First-principles data

[r²SCAN] HgZr2N2Se2 (space group P-3m1): magnetic moment = 0.00 μB/atom
[r²SCAN] monoclinic WCaSr2O6: magnetic moment = 0.00 μB/atom
[r²SCAN] Ba2CdSe3 (space group Pnma): magnetic moment = 0.00 μB/atom
[r2SCAN+rVV10] cubic K2SnCl6 (space group Fm-3m): magnetic moment = 0.00 μB/atom